Calculated properties

HSE06 predicts that a nearest-neighbor S(N)–N(i) pair in aluminium nitride (AlN) (most favourable atomic arrangement for each defect charge) (remark: the pair may not be bound; not checked against measurements) has a transition level above the valence band top at a hydrostatic volume change of -1.5% (+1/0) of 1.447 eV, a transition level above the valence band top at a hydrostatic volume change of +1.5% (+1/0) of 1.416 eV, a transition level above the valence band top at +2% biaxial strain in the (001) plane (+1/0) of 1.237 eV, a transition level above the valence band top at -1% strain under uniaxial stress along [100] in the most favourable orientation (+1/0) of 1.464 eV and a transition level above the valence band top at +1% strain under uniaxial stress along [100] in the most favourable orientation (+1/0) of 1.406 eV.
ωB97M-V/SMD//B3LYP-D4 predicts that the aqueous-phase oxidation of SiF3-Ge(SiH3)3 (a cluster representing SiGe) at the Si-Ge bond by the HO2⁻ ion (1 M etchant, +3 explicit H2O, multi-step oxidation) (remark: this method missed its lab check) has a Gibbs energy of the reactant complex relative to the separated reactants (25 °C) of 16.4 kJ/mol, a Gibbs energy of the intermediate relative to the separated reactants (adduct, 25 °C) of -60.2 kJ/mol, a Gibbs energy of the second transition state relative to the separated reactants (Ge-O forms, Si-Ge breaks, O-O breaks and H transfer, 25 °C) of -20.6 kJ/mol and a Gibbs energy of the product complex relative to the separated reactants (25 °C) of -509.2 kJ/mol.